We ran r2SCAN+rVV10 on Cl6Cu2Hf [No. 15] and found that its avg. Bader vol. (Cu) is 17.5 Å^3, its avg. Bader vol. (Hf) is 11.8 Å^3 and its avg. Bader vol. (Cl) is 29.1 Å^3.
When Mg3TaPd12 [P4/mmm] is calculated with r2SCAN meta-GGA, the avg. Bader vol. (Mg) is 5.4 Å^3, the avg. Bader vol. (Ta) is 12.7 Å^3 and the avg. Bader vol. (Pd) is 17.9 Å^3.